Computed values

When tricarbonyl(1,3-cyclohexadiene)ruthenium adsorbed on a full inhibitor layer of acetic acid (bound by AcOH → C2H3O2* + ½ H2; 7.6 per nm²) on bare Ru(0001) (1.57 nm² cell) is calculated with r²SCAN+rVV10 (remark: not checked against measurements), the E_ads of the molecule (negative = bound) is -0.46 eV.
When W substituting for Al at the Σ3 (112)[1-10] symmetric tilt grain boundary in CsCl-type NiAl (one solute atom per 0.80 nm²) is calculated with DFT (PBEsol) (remark: not checked against measurements), the effect of solute on work of separation, per solute atom, Rice-Wang (positive = cohesion-enhancing, negative = embrittling), ground-state solute site on either fracture surface is -0.26 eV.